Computed values

Calculations on SnSi₅C₆ (P3m1, #156) with PET-OMat-S (machine-learned potential) yield a lowest zone-center optical phonon frequency (negative if imaginary) of 88.81 cm⁻¹.